DFT results

| formula | system | theory | remark | energy of mixing from PtPdSe2S2 and PtPdSe2Te2 as such sheets [meV/atom] |
|---|---|---|---|---|
| PdPtSe2TeS | nanosheet | DFT (PBEsol) | doubtful: it includes the strain energy of another functional's geometry | 6.352 |